Task: estimate the GGA-PBE result for tetragonal strontium niobium titanium oxide (Sr<sub>3</sub>NbTi<sub>2</sub>O<sub>9</sub>) (space group P4/mmm, no. 123) (-1.5% biaxial strain in the (001) plane) (remark: doubtful).
Answer: electronic density of states near the Fermi level (within about 0.4 eV) 0.180 states/eV per atom

Task: estimate the HSE06@PBE result for cubic sodium tungsten oxide (Na<sub>2</sub>WO<sub>4</sub>) (space group Fd-3m, no. 227) (at 20 GPa).
Answer: calculated lowest direct band-gap energy E<sub>dir</sub> 7.077 eV

Q: What does SevenNet-l3i5 (machine-learned potential) give for ScTaO4 (space group P-4m2)?
A: The lowest zone-center optical phonon frequency (negative if imaginary) is -148.1 cm⁻¹.

Task: estimate the PBE+rVV10L result for cubic VZr intermetallic (space group Pm-3m, no. 221) (+1.2% uniaxial strain along [001]).
Answer: net spin moment 0.00 Bohr magnetons per atom

Q: What does PET-OMat-S (machine-learned potential) give for CaMg2As2 (space group P-3m1)?
A: The bulk modulus B<sub>0</sub> is 49 GPa.

Q: What does GGA-PBEsol give for a two-dimensional crystal of NbWS<sub>2</sub>Se<sub>2</sub>?
A: The a-axis lattice constant is 3.295 Å, the lattice parameter b is 5.718 Å, the average distance from each atom to its closest neighbor is 2.452 Å and the thickness t measured between outermost atomic centres is 3.248 Å.

Task: estimate the GGA-PBEsol result for hexagonal CoRu intermetallic (space group P6<sub>3</sub>/mmc, no. 194).
Answer: lowest zone-center optical phonon frequency (negative if imaginary) 119.8 cm⁻¹

Q: What does GGA-PBE give for orthorhombic zirconium tantalum silicide (ZrTaSi<sub>2</sub>) (space group Pmm2, no. 25)?
A: The ρ<sub>calc</sub> is 8.027 g/cm3, the average distance from each atom to its closest neighbor is 2.672 Å, the a-axis lattice constant is 3.728 Å, the lattice parameter b is 3.819 Å, the lattice parameter c is 4.771 Å and the average Ta-site bond length (12 nearest neighbors) is 2.918 Å.

Task: estimate the PBE+D3(BJ) result for hexagonal WMoSe<sub>2</sub>Te<sub>2</sub> (space group P-6m2, no. 187).
Answer: enthalpy of formation -0.40 eV atom⁻¹

Task: estimate the LDA result for monoclinic titanium iridium nickel silicide (TiIrNi<sub>2</sub>Si<sub>4</sub>) (space group Pm, no. 6).
Answer: electronic density of states near the Fermi level (within about 0.2 eV) 0.305 states/eV per atom

Task: estimate the GGA-PBE result for orthorhombic tantalum niobium carbide (TaNbC<sub>2</sub>) (space group Pmmn, no. 59) (on the lattice of TaNbN2).
Answer: electronic density of states near the Fermi level (within about 0.2 eV) 0.316 states/eV per atom

Task: estimate the vdW-DF-C09 result for orthorhombic hafnium tin oxide (HfSn<sub>3</sub>O<sub>8</sub>) (space group Pmmm, no. 47).
Answer: calculated band gap E<sub>g</sub> 1.41 eV

Task: estimate the GGA-PBE result for rhombohedral TaNb<sub>2</sub>MoCo<sub>8</sub> intermetallic (space group R3m, no. 160) (remark: doubtful: it includes the strain energy of another functional's geometry).
Answer: enthalpy of formation -0.10 eV atom⁻¹

Task: estimate the GGA-PBEsol result for rocksalt LaP (remark: without LO-TO splitting).
Answer: highest Γ-point phonon frequency 169 cm⁻¹

Task: estimate the PBE+U result for rhombohedral CaCo<sub>2</sub>C<sub>2</sub>O<sub>7</sub> (space group R32, no. 155).
Answer: a-axis lattice constant 4.942 Å and lattice parameter c 25.34 Å

Q: What does GGA-PBEsol give for a two-dimensional crystal of hafnium sulfide (HfS<sub>2</sub>) (+3% biaxial strain in its plane)?
A: The E<sub>strained</sub> − E<sub>unstrained</sub> is 20.14 meV atom⁻¹ and the mean in-plane stress (σ<sub>xx</sub> + σ<sub>yy</sub>)/2 (negative in compression) is 2.710 N/m.